First-principles data

crystal, system, functional, remark, "free-surface segregation energy, ΔE_seg^FS, relative to substitutional solute in bulk Ru, with the solute where cleavage leaves it (negative = segregation favored) [eV]"
Nb at the (11-21)[1-100] symmetric tilt grain boundary in hcp Ru, one solute atom per 0.84 nm², r2SCAN, not checked against measurements; the host has moments that may be an artifact, -0.56